According to HSE06, Fe2Sb2SeS (P-1) has a mean distance from S to its 3 nearest neighbours of 2.239 Å. At the r2SCAN+D3(BJ) level, PtPdSe2S2 (C2/m) shows a mean distance from S to its 3 nearest neighbours of 2.387 Å and a mean distance from Se to its 3 nearest neighbours of 2.502 Å. According to r2SCAN+D3(BJ), Mo3WSe6S2 (Cm) has a mean distance from S to its 3 nearest neighbours of 2.407 Å and a mean distance from Se to its 3 nearest neighbours of 2.524 Å. At the rVV10 level, Bi2In2Te3S3 (Pm) shows a mean distance from S to its 3 nearest neighbours of 2.783 Å and a mean distance from Te to its 3 nearest neighbours of 3.027 Å. According to r2SCAN+rVV10, NbCr2S6 (C2/m) has a mean distance from S to its 3 nearest neighbours of 2.400 Å. At the HSE06 level, Rb2Pt4Se3S3 (P1) shows a mean distance from S to its 3 nearest neighbours of 2.354 Å.